formula & space group & case & functional & remark & result \\
\hline
CH$_{3}$CH(CH$_{3}$)NCH* → CH$_{3}$CH(CH$_{2}$)NCH* + H* on Al/Co-terminated CoAl(110) & - & - & rev-vdW-DF2 & this method missed its lab check & activation barrier relative to the adsorbed reactant 0.90 eV \\
tetragonal polymorph of HfO$_{2}$ (P42/nmc) with 12.5% of its cation sites taken by Gd and 12.5% by Nb & - & stress-free, one quasi-random Hf24Gd4Nb4O64 cell & DFT-LDA & not checked against measurements; the tetragonal cell is distorted, and is tetragonal only on average & ε$_{∞}$ (mean) 5.33 \\
CH$_{3}$F adsorbate on Co(0001) & - & - & rev-vdW-DF2 & this method missed its lab check on binding energies & ΔG$_{ads}$ (harmonic approximation, 200 °C, 10 Pa) 0.78 eV; ΔG$_{ads}$ (harmonic approximation, 300 °C, 10 Pa) 0.97 eV; ΔG$_{ads}$ (harmonic approximation, 400 °C, 10 Pa) 1.16 eV \\
H2S adsorbed on bare GaP(110) & - & coverage 0.80 per nm², intact & r²SCAN+rVV10 & this method missed its lab check & electronic adsorption energy ΔE$_{ads}$, exothermic negative -0.96 eV \\
α-quartz SiO2 & P3221 & Al on Si's site next to F on O's site, charge +1, spin 1/2, about C1 symmetry, nucleus: Al with 3 O at 1.65 to 1.72 Å and 1 F at 1.81 Å, part of the defect, 1.72 Å from the atom with the most spin & r²SCAN on HSE06 geometries & HSE06, which gave the structure, may spread the hole too far; the isotropic part lacks core polarization & ²⁷Al Fermi contact coupling A$_{iso}$ -28.9 MHz; axial hyperfine coupling constant b of ²⁷Al with A∥ = a + 2b 0.51 MHz \\
splitting of a free InCl(AsH$_{3}$) molecule into neutral In(AsH$_{3}$) and Cl fragments & - & - & PBE0-D3(BJ)//ωB97X-D3(BJ) & not checked against measurements & bond dissociation energy (BDE) at 0 K 4.44 eV \\
SiC & P6$_{3}$mc, No. 186 & 4H polytype, in tension along [10-11], other stresses relaxed & RPBE & the same calculation in r2SCAN missed its lab check & ideal tensile strength (first maximum of the true stress) 47.9 GPa \\
rupture of the Si–N linkage upon H$_{2}$F$_{3}$⁻ attack on SiF$_{3}$–NHSiH$_{3}$ (a molecular model of silicon nitride) in aqueous media & - & 3 further explicit waters, etchant at 1 mol/L, associative path & LC-ωPBE-D3(BJ)/SMD//B3LYP-D4 & this method missed its lab check & G$_{rel}$ of the reactant complex (RC) at 25 °C, with the infinitely separated reactants set to zero 26.4 kJ mol⁻¹; relative Gibbs energy of TS1 (Si-F bond forming and H transfer, 25 °C, separated reactants taken as zero) 33.3 kJ mol⁻¹; Gibbs free energy of the first intermediate (adduct) relative to the separated reactants at 25 °C -16.2 kJ mol⁻¹; TS2 free energy referenced to the free reactants (H-transfer step, T = 25 °C) -1.2 kJ mol⁻¹; Gibbs free energy of the second intermediate (adduct) relative to the separated reactants at 25 °C -18.4 kJ mol⁻¹; Gibbs energy of the third activated complex (Si-O bond forming) minus the summed Gibbs energies of the individual reactants at 25 °C -9.1 kJ mol⁻¹ \\
Cu(111) (clean surface) & - & full inhibitor layer of trimethoxy(propyl)silane (bound by Si(nPr)(OMe)3 → SiC6H15O3* + ½ H2), 1.48 nm² cell, 2.0 molecules per nm² & r²SCAN+rVV10 & the full layer is bonded otherwise than a lone molecule; the full layer is unfavourable at 200 °C and 100 Pa; this layer may not form & vacuum level relative to the Fermi level, E$_{vac}$ − E$_{F}$ 3.24 eV \\
the reaction ZnF* + H* → Zn* + HF* on Ir(111) & - & - & optB88-vdW//rev-vdW-DF2 & the same calculation in rev-vdW-DF2 missed its lab check; the saddle is only one stage's, and another may be higher; DFT didn't follow the whole path; the top lies below the separated reactants or products & E$_{TS}$ − E$_{IS}$, with the reactants adsorbed separately as the initial state 0.79 eV \\
the gas-phase dissociative ionization e⁻ + Si3Cl8 → SiCl3SiCl2SiCl2 + Cl⁺ + 2 e⁻ & - & parent molecule: octachlorotrisilane & ωB97M-V//ωB97X-D3(BJ) & not checked against measurements & thermodynamic energy threshold E$_{thr}$ at 0 K 17.59 eV \\
c-Si & - & Sb$_{Si}$-Cl$_{i}$ complex, net spin 0 μB at charge +2 and 1 μB at charge +1 & DD-r²SCAN & one charge is never the lowest (negative U); the pair isn't bound at some charges & generalized coordinate change ΔQ, charge states +2/+1 2.16 amu^½ Å; largest single-atom relaxation between charge states +2 and +1 0.33 Å \\
free-standing (111) slab of nonpolar orthorhombic (Pbcn) Hf$_{0.5}$Zr$_{0.5}$O$_{2}$ with 3 cation layers & - & indexed on a 4.9 × 5.7 × 5.2 Å cell, Hf and Zr in alternate planes, bare & r²SCAN+rVV10 & not checked against measurements; it may have no barrier to the lower form; only metastable & average cation Bader charge in cation layer 1 (counted from the surface with the higher vacuum level) 2.62 e; average cation Bader charge in cation layer 2 (counted from the surface with the higher vacuum level) 2.68 e; average cation Bader charge in cation layer 3 (counted from the surface with the higher vacuum level) 2.62 e \\
substrate-free film comprising 5 (111) cation planes of the cubic HfO$_{2}$ crystal (P-43m) & - & at -6% biaxial strain, bare, held to its symmetry & PBEsol on r²SCAN+rVV10 geometries & not checked against measurements; includes the effect of the field from its faces' net charge; keeps its phase only while its symmetry is held & surface excess energy per unit area, averaged over both sides and referenced to the equally strained crystal 0.718 J/m^2; ΔE vs. unstrained bulk m-phase (P21/c) 481.2 meV per cation \\
hydroxylated monoclinic ZrO$_{2}$ (-111) surface with a bridging OH density of 4.5 nm⁻² & - & reaction MoCl5 → MoCl4* + Cl* at a full inhibitor layer of acetylacetone (enol) (bound by Hacac + OH* → C5H7O2* + H2O; 3.0 per nm²), 1.33 nm² cell & r²SCAN+rVV10 & not checked against measurements & reaction energy from the separated reactants to the adsorbed products -0.06 eV \\
InGaZnO$_{4}$ & P2/m, No. 10 & Ir$_{Ga}$, Ga and Zn ordered in rows, charge +1, spin 1/2, about Cs symmetry, nucleus: Ir with 5 O at 1.89 to 2.06 Å, part of the defect and with the most spin & HSE06 hybrid DFT & transition-metal guests' couplings missed their lab check; much of the isotropic part may be the PAW potential's error; the PAW potential made test molecules' isotropic parts too large; the orbital term is left out, and may be large; the isotropic part lacks core polarization; in a test radical the isotropic part was over 25% off the all-electron value & principal value of A(¹⁹³Ir) with the smallest absolute value -49.6 MHz; principal value of A(¹⁹³Ir) of intermediate magnitude -73.2 MHz; largest-magnitude principal component of the Ir-193 HFC tensor -135 MHz \\
NiSi & Pnma & interstitial P, most stable site, P takes a site of Ni and pushes that atom out, P next to 3 Ni and 4 Si, host Ni displaced off the lattice sites, P taken from PH3 with release of H2 & RPBE on rescaled r²SCAN geometries & not checked against measurements & E$_{sol}$ (no ZPE) 2.68 eV; solution energy including r2SCAN zero-point energy 2.51 eV \\
a-InGaO (In:Ga = 1:1) & - & O atom (bonded to 3 Ga; 2.90 Å from the defect) at an O vacancy (charge 0; the missing O was bonded to 1 In and 2 Ga; nearest metals Ga at 1.7 Å, Ga at 1.7 Å, In at 2.5 Å, In at 2.9 Å and Ga at 3.2 Å) & r2SCAN meta-GGA & such values missed their lab check; a learned potential made the glass & nuclear quadrupole coupling constant C_Q of ¹⁷O 5.77 MHz; quadrupole asymmetry parameter η 0.27 \\
gas-phase ion-pair formation e⁻ + cyclohexanone → C6H9O⁺ (SMILES O=C1[CH]CCCC1) (rearranged) + H⁻ + e⁻ & - & - & B2GP-PLYP-D3(BJ)//ωB97X-D3(BJ) & not checked against measurements & thermodynamic energy threshold E$_{thr}$ at 0 K 10.74 eV \\
single interstitial Li atom in a-Al$_{3}$O$_{3}$N & - & charge +1, mean over cells & r²SCAN+rVV10 on r²SCAN geometries & not checked against measurements; a learned potential made the glass & ΔE‡ for 10 Å migration from the lowest-energy site 2.18 eV \\
InP & F-43m & in shear on (001) along [100], other stresses relaxed & r2SCAN meta-GGA & - & relative volume change at 1.4% shear strain 0.0 %; relative volume change at 3.5% shear strain 0.0 %; relative volume change at 7% shear strain -0.1 %; relative volume change at 10.5% shear strain -0.1 %; relative volume change at 14% shear strain -0.2 %; relative volume change at 17.5% shear strain -0.3 % \\
bare (0001)-oriented α-Al$_{2}$O$_{3}$ substrate & - & ordered monolayer of the sulfonic acid C8H18O3S (R-SO3H → RSO3* + H*, R = octyl, H* on a surface anion), 2.56 molecules per nm², 1 per cell & BEEF-vdW on rev-vdW-DF2 geometries & this kind of calculation missed its lab check; such changes were mostly too negative & work function shift ΔΦ on coating (vacuum-level step, excluding band bending) -0.29 eV \\
Al$_{2}$O$_{3}$ on the cation-terminated (001) face of In$_{0.5}$Ga$_{0.5}$As & - & O atom (bonded to 1 Al at 1.77 Å and 1 Ga at 1.80 Å with an angle of 116°; 1.8 Å from the defect's centre; 0.1 Å into the amorphous Al2O3 from the interface) at a Ga dangling bond (backed by two As and one O) (charge +1; 0.9 Å into the In0.5Ga0.5As from the interface) in a stack & PBEsol ΔSCF on HSE06 geometries & atoms' shifts narrowly missed their lab check; one small model of the interface; the alloy is an ordered stand-in & defect-induced shift in the O 1s binding energy of the same atom 0.66 eV; O 1s binding-energy shift excluding final-state screening, vs. the same atom with no defect 0.78 eV; screening part of the defect-induced O 1s core-level shift (same atom, with vs. without the defect) -0.12 eV \\
aqueous cleavage of the Si-Si bond of SiH(NH2)2-SiH3 (a cluster model of silicon-rich nitride) by OH⁻ & - & 3 further explicit waters, etchant at 1 mol/L, associative path & ωB97M-V/SMD//B3LYP-D4 & this method missed its lab check; the change with temperature is unreliable & overall free-energy barrier ΔG‡ (80 °C, largest climb from the reactants or any earlier minimum) 54.7 kJ mol⁻¹; log10 k (Eyring, per bond, k in s⁻¹, 80 °C, 1 M etchant) 4.8 \\